First-principles data

Within optB88-vdW, a Sr-on-Ba substitution in hexagonal BaAlSi [P-6m2] (1 out of 8) is found to have a density of states within about 0.4 eV of the Fermi level of 0.499 states/eV per atom. Pd substituting for Pt (next to 3 Co, 3 Ir and 6 Pt) in IrCo2Pt3 [P-3m1] (8.33% Pd) was studied in PBE, where its density of states within about 0.4 eV of the Fermi level equals 1.206 states/eV per atom, its spin polarisation near the Fermi level equals -34.49 %, its net spin moment of the cell equals 17.19 μB and its largest spin moment on one atom equals 1.876 μB. A sheet of WMoTe2S2 was studied in optB88-vdW, where its density of states within about 0.4 eV of the Fermi level equals 0.261 states/eV per atom and its energy of mixing from WMoTe4 and WMoS4 as such sheets equals -72.93 meV/atom. Within PBE, tetragonal AgCuIn4 [I422] is found to have a density of states within about 0.4 eV of the Fermi level of 0.399 states/eV per atom. Within PBEsol, monoclinic RuCoSi4 [C2/m] is found to have a density of states within about 0.4 eV of the Fermi level of 0.349 states/eV per atom, a shear modulus (Hill average) of 66.34 GPa, a Young's modulus (Hill average) of 178.6 GPa, a Poisson's ratio (Hill average) of 0.346, a longitudinal speed of sound in a polycrystal of 7.080 km/s and a transverse speed of sound in a polycrystal of 3.436 km/s. Fe substituting for Cu (next to 2 Ag, 6 Cu and 4 Sn) in AgCu2Sn [P21/m] (12.5% Fe) was studied in RPBE, where its density of states within about 0.4 eV of the Fermi level equals 0.371 states/eV per atom, its spin polarisation near the Fermi level equals -28.61 %, its net spin moment of the cell equals 2.362 μB and its largest spin moment on one atom equals 2.153 μB. Within LDA, a N-on-P substitution (site 3 of 3) in orthorhombic Ga3BP3Sb [Pmm2] (1 out of 12) is found to have a density of states within about 0.4 eV of the Fermi level of 0.178 states/eV per atom. A vanadium-on-W substitution in tetragonal tungsten hemiboride [I4/mcm] (1 out of 16) was studied in r2SCAN+SOC, where its density of states within about 0.4 eV of the Fermi level equals 0.491 states/eV per atom.